We ran vdW-DF2 on tetragonal Li$_{8}$PNH$_{2}$ (space group I$\bar{4}$, No. 82) and found that its bulk modulus B$_{0}$ is 36 GPa.
We ran DFT (PBEsol) on orthorhombic SnSiO$_{4}$ (space group Cmmm, No. 65) and found that its a-axis length is 6.273 Å, its b is 6.435 Å, its unit cell dimension c is 2.954 Å, its crystallographic density D$_{x}$ is 5.871 g/cm³, its mean distance to the closest neighbouring atom is 1.838 Å and its separation of the closest pair of atoms is 1.760 Å.
When monoclinic Ti$_{2}$SiGe(100) surface (space group C2/m, No. 12) (thickness t = 4.3 Å) is calculated with DFT (PBEsol), the surface energy σ is 1.13 J/m².
We ran r2SCAN+rVV10 on an antimony dopant on a niobium site in hexagonal NbWSe$_{4}$ (space group P$\bar{6}$m2, No. 187) (1-in-4 replacement) and found that its DOS within ~0.4 eV of E$_{F}$ is 0.231 states/eV per atom.
We ran PBE+D3(BJ) on monoclinic HfTiN$_{2}$Cl$_{2}$ (space group P2$_{1}$/m, No. 11) and found that its average nearest-neighbor distance around Cl (CN = 2) is 2.523 Å.
We ran r2SCAN+D3(BJ)-ATM on tetragonal LaSi$_{2}$TaO$_{8}$ (space group I$\bar{4}$m2, No. 119) (remark: doubtful) and found that its electron band mass is 2.45 m_0.
We ran DFT (PBE) on a silver dopant on a platinum site (next to 1 Ge, 3 Si and 4 Zr) in rhombohedral Zr$_{2}$Pt$_{2}$GeSi (space group R3m, No. 160) (1-in-8 replacement) (remark: doubtful) and found that its net spin magnetic moment per cell is 0.303 μB and its largest local spin magnetic moment μ$_{spin}$ is 0.017 μB.
We ran DFT (PBE) on a neutral phosphorus antisite on the aluminum site (4-fold site) in trigonal Al$_{2}$NP (space group P3m1, No. 156) (supercell size: 36 atoms) and found that its maximum host-atom displacement is 0.247 Å.
We ran PBE+D3(BJ) on an isolated sheet of monoclinic WMoS$_{2}$Se$_{2}$ (space group Pm, No. 6) (2 ML) and found that its directionally averaged hole effective mass (harmonic mean) is 1.124 m_0.
We ran DFT (PBEsol) on the (10-10) surface of Co2NiSi6 (space group P-3m1) (9.8 Å film) and found that its mean distance to the closest neighbouring atom is 2.271 Å, its z$_{max}$ − z$_{min}$ of the slab's atomic positions is 8.624 Å and its separation of the closest pair of atoms is 2.242 Å.
When a neutral vacancy on the copper sublattice in rhombohedral IrCuAl$_{4}$ (space group R$\bar{3}$m, No. 166) (supercell size: 24 atoms) is calculated with r2SCAN+SOC, the DOS within ~0.4 eV of E$_{F}$ is 0.350 states/eV per atom.
When the (0001) surface of β-Si3N4 (space group P63/m) (7.3 Å film) is calculated with r2SCAN+rVV10, the electron affinity is 3.75 eV. Experimentally, Si3N4 (amorphous) has an electron affinity of 2.1 eV.
When orthorhombic titanium monoselenide (space group Pnma, No. 62) is calculated with DFT (PBE), the E$_{form}$ is -1.12 eV/atom. As measured, TiSe (phase not stated) has a formation enthalpy of -222 kJ/mol (298.15 K, provisional value, uncertainty 42 kJ/mol, phase homogeneity range uncertain, calorimetry).
We ran HSEsol on alpha-germanium telluride(11$\bar{2}$0) surface (space group R3m, No. 160) (thickness t = 22.9 Å) and found that its electron affinity is 4.21 eV. When GeTe (R3m) is measured, the electron affinity is 4.2 eV (2e+20 carriers per cm³, from Al-Al2O3-GeTe junction, tunnelling).
We ran DFT (PBEsol) on a molybdenum dopant on a titanium site in trigonal Hf$_{2}$TiC$_{3}$ (space group P$\bar{3}$m1, No. 164) (1-in-4 replacement) and found that its a-axis length is 3.189 Å, its unit cell dimension c is 7.793 Å, its doped-site bond distance d$_{avg}$, averaged over the 6 nearest neighbours is 2.197 Å and its relative variation of the volume per atom is -0.203 %.
When orthorhombic thorium digermanide(001) surface (space group Cmcm, No. 63) (thickness t = 6.0 Å) is calculated with r2SCAN meta-GGA, the surface energy σ is 1.15 J/m².
When BaSrTi2O6 (space group P4mm) is calculated with DFT (PBEsol), the a-axis length is 3.929 Å and the unit cell dimension c is 7.943 Å.
When the (11-20) surface of In2CS (space group R3m) (5.8 Å film) is calculated with DFT (PBE), the electron affinity is 4.36 eV.
We ran r2SCAN meta-GGA on 4H-silicon carbide(10$\bar{1}$0) surface (10.7 Å thick hydrogen-passivated film) and found that its electron affinity is 2.22 eV.
We ran DFT (PBE) on a sheet of PbSnSe2Te (space group R3m) (1 layer) (remark: doubtful: it includes the strain energy of another functional's geometry) and found that its E$_{form}$ is -0.28 eV/atom.
When rhombohedral Sn$_{3}$Ge$_{3}$Si$_{4}$ (space group R3m, No. 160) is calculated with PET-OMAD-S (machine-learned potential), the bulk modulus B$_{0}$ is 61 GPa.
We ran HSEsol on a mercury dopant on an aluminum site in tetragonal Al$_{2}$SbAs (space group P$\bar{4}$m2, No. 115) (5% Hg substitution) and found that its theoretical largest E$_{g}$ near the Fermi energy is 0.797 eV, its theoretical E$_{gap}$ (HOMO-LUMO) is 0.053 eV and its largest local spin magnetic moment μ$_{spin}$ is 0.109 μB.
When monoclinic yttrium niobate (space group P2/c, No. 13) is calculated with HSE06@PBE, the theoretical smallest direct gap is 5.808 eV. Experimentally, YNbO4 (C2/c) has a band gap of 4.1 eV.
We ran r2SCAN meta-GGA on an isolated sheet of SrBiS$_{2}$F and found that its a-axis length is 4.034 Å and its vertical height h between the lowest and highest atoms is 10.88 Å.
When trigonal NbWC (space group P3m1, No. 156) is calculated with DFT (PBEsol), the V/N is 13.0 A^3/atom.
When orthorhombic ZrTiN(100) surface (space group Pmn2$_{1}$, No. 31) (thickness t = 6.4 Å) is calculated with DFT (PBE), the theoretical E$_{g}$ is 0.00 eV.
We ran r2SCAN meta-GGA on trigonal HfSiC$_{2}$(11$\bar{2}$0) surface (space group P3m1, No. 156) (thickness t = 8.4 Å) and found that its mean distance to the closest neighbouring atom is 1.909 Å, its z$_{max}$ − z$_{min}$ of the slab's atomic positions is 7.055 Å and its separation of the closest pair of atoms is 1.781 Å.
We ran HSE06@PBE on an isolated sheet of tetragonal Li$_{4}$OI$_{2}$ (space group I4/mmm, No. 139) (3 ML) and found that its theoretical E$_{g}$ is 5.44 eV.
We ran DFT (PBEsol) on rhombohedral KLiTaNbO$_{6}$ (space group R3, No. 146) and found that its theoretical largest E$_{g}$ near the Fermi energy is 2.709 eV and its theoretical E$_{gap}$ (HOMO-LUMO) is 2.709 eV.
We ran DFT (PBEsol) on an antimony dopant on a magnesium site (site 1 of 2) in rhombohedral Mg$_{2}$TiGeO$_{6}$ (space group R3, No. 146) (1-in-8 replacement) and found that its theoretical largest E$_{g}$ near the Fermi energy is 1.633 eV and its theoretical E$_{gap}$ (HOMO-LUMO) is 0.000 eV.
When a gallium dopant on a zinc site in Nowotny–Juza lithium zinc phosphide (6.25% Ga substitution) is calculated with DFT (PBEsol) (remark: doubtful: the moment doesn't fit the electron count, so bands are partly filled on this k-mesh), the net spin magnetic moment per cell is 0.704 μB and the largest local spin magnetic moment μ$_{spin}$ is 0.097 μB.
When trigonal Ga$_{3}$Sc$_{2}$AlN$_{6}$ (space group P31m, No. 157) is calculated with r2SCAN+rVV10, the theoretical E$_{g}$ is 2.91 eV.